* SrCd2PSb (P3m1): DFT-PBEsol density of states within about 0.2 eV of the Fermi level 0.034 states/eV per atom